First-principles data

[optB86b-vdW] bilayer of BiTeBr (Te-Bi-Br from the bottom) on BiTeBr (Br-Bi-Te from the bottom) in AcB CaB stacking, stacking notation starts at the bottom, capitals mark anions (remark: not checked against measurements): VB edge position relative to E_vac on the upper side = -6.231 eV, energy of the conduction band bottom with the top-side vacuum level set to zero = -5.010 eV
[DFT (PBEsol)] hydroxylated m-HfO₂(1̄11) with 2.3 terminal and 2.3 bridging OH groups per nm², band of the twist of CH2 bonded to C and Ga (mixed with the rock of CH3 bonded to C; the higher in wavenumber of 2 such; one mode per cell) at the reacting site after the step O-H* + GaEt3 → O-GaEt2* + C2H6, in-plane cell area of 1.3 nm² (remark: such values missed their lab check in r2SCAN+rVV10; the product may have lower forms): harmonic wavenumber = 1207 cm^-1